First-principles data

hexagonal Fr3 I1 O1 in P63/mmc
functional: DFT-r2SCAN
a-axis lattice constant: 8.308 Å
length of lattice vector c: 7.305 Å

tetragonal Al5 Rh1 W2 in P4/mmm
functional: DFT-r2SCAN
a-axis lattice constant: 3.808 Å
length of lattice vector c: 8.170 Å

rhombohedral Ag1 Cl1 in R3m
functional: DFT-r2SCAN
a-axis lattice constant: 4.312 Å
length of lattice vector c: 29.86 Å
crystal density: 4.454 g/cm³
nearest-neighbor distance averaged over all atoms: 2.581 Å
minimum distance between any two atoms: 2.579 Å
experiment: Ag1 Cl1 (chlorargyrite, rock salt, Fm-3m): density 5.571 g/cm³ (299 K, X-ray diffraction)

monoclinic Gd2 Ge1 O5 in P21/c, point defect W_Ge, 1/4 substitution
functional: DFT-PBEsol
a-axis lattice constant: 9.446 Å
lattice parameter b: 7.038 Å
length of lattice vector c: 6.801 Å
⟨dNN⟩ (dopant site, 4-fold coordination): 1.900 Å
change in cell volume per atom: 3.907 %